We ran WC on Rh on the Ag site (RhAg) in tetragonal InAgS₂ (substitution level 1/8) (remark: doubtful: the moment doesn't fit the electron count, so bands are partly filled on this k-mesh) and found that its computed gap between filled and empty levels is 0.000 eV.
We ran GGA-PBEsol on O substituting for N (next to 3 In and 1 Y) in InYAl2N4 (P3m1) (under +3% of biaxial strain in the (0001) plane (on the ordered crystal's own axes), 6.25% O) and found that its lattice constant a is 3.472 Å, its lattice constant c is 10.66 Å, its mean distance from the doped site to its 4 nearest neighbours is 2.220 Å and its change in volume per atom is 0.487 %.
When IrSc₆As₂(101̄0) surface (P6̄2m) (slab thickness = 6.3 Å) is calculated with HSE06, the density of states within about 0.2 eV of the Fermi level is 0.640 states/eV per atom.
When a neutral P monovacancy (VP) (site 4 of 5) in B₆P₅As (Cm) (periodic cell with 24 atoms) is calculated with HSE06 (remark: doubtful: the cell, or its vacuum, may be too small for this result), the computed widest gap near the Fermi level is 1.584 eV and the computed gap between filled and empty levels is 1.584 eV.
We ran HSE06 on C on the O site (C(O)) (site 3 of 3) in V₂CaO₆ (C2/m) (substitution level 1/18) and found that its computed widest gap near the Fermi level is 2.446 eV, its computed gap between filled and empty levels is 2.446 eV and its net spin moment of the cell is 2 μB.
When Ir₂Ta₃Zr₃ (R32) is calculated with LDA (remark: doubtful: it includes the strain energy of another functional's geometry), the energy of mixing from Zr3Ir and Ta3Ir in the Pm-3n structure is 57.01 meV/atom.
When ZnCdS₂(1 0 0) surface (P4̄m2) (slab thickness = 17.7 Å) is calculated with HSE06, the mean distance to the nearest neighbour is 2.403 Å, the distance between the film's outermost nuclei is 16.48 Å and the shortest distance between two atoms is 2.287 Å.
When MnCoFe6Pd2Ni2 (Pm) is calculated with HSE06, the density of states within about 0.4 eV of the Fermi level is 0.358 states/eV per atom, the spin polarisation near the Fermi level is -45.05 % and the largest spin moment on one atom is 3.719 μB.